First-principles data

We ran optB86b-vdW on Sc6In3PN2 (C2/m, no. 12) (remark: doubtful: it includes the strain energy of another functional's geometry) and found that its mixing enthalpy with respect to R-3m Sc2InN and R-3m Sc2InP is 30.49 meV atom⁻¹.